Computed values

Task: estimate the r²SCAN+rVV10 result for a single Al atom adsorbed on the W(110) surface at a biaxial tensile strain of 1.5%.
Answer: d(ad–W), shortest, most stable site 2.55 Å, height h at the preferred adsorption site, above the top atom of the clean surface 1.90 Å, Bader charge at the most stable site 0.79 e and adatom local spin magnetic moment, magnitude, by Hirshfeld analysis at the energetically most favourable site 0.00 Bohr magnetons